Calculated properties

Calculations on cubic antiperovskite La3AlN with r2SCAN yield an energy above the lowest-energy combination of other phases of -65 meV atom⁻¹ and a density of states at the Fermi energy of 0.46 per eV per atom.
Calculations on cubic KAu (space group Fm-3m) with r2SCAN (remark: with spin-orbit coupling) yield an energy above the lowest-energy combination of other phases of 119 meV atom⁻¹.
With r2SCAN, we obtain for tetragonal Ni2Pd2Cu (space group I4/mmm) an energy above the lowest-energy combination of other phases of 37 meV atom⁻¹ and a density of states at the Fermi energy of 0.65 per eV per atom.
Calculations on tetragonal Mo3Ag2Si5 (space group P4/nmm) with r2SCAN yield an energy above the lowest-energy combination of other phases of 47 meV atom⁻¹ and a density of states at the Fermi energy of 0.18 per eV per atom.
Calculations on monoclinic CuNi2CrO6 (space group P2_1/m) with r2SCAN+U yield an energy above the lowest-energy combination of other phases of 50 meV atom⁻¹ and a density of states at the Fermi energy of 0.10 per eV per atom.
With r2SCAN+U, we obtain for monoclinic Mg12Cd2Zn4Ni3O21 (space group Cm) an energy above the lowest-energy combination of other phases of 48 meV atom⁻¹.
With r2SCAN+rVV10, we obtain for cubic ordered In0.25Al0.75Bi (space group P-43m) (remark: with spin-orbit coupling) an energy above the lowest-energy combination of other phases of 54 meV atom⁻¹.
With r2SCAN+rVV10, we obtain for Ti2SiS5 (space group P1) an energy above the lowest-energy combination of other phases of 36 meV atom⁻¹ and a density of states at the Fermi energy of 0.35 per eV per atom.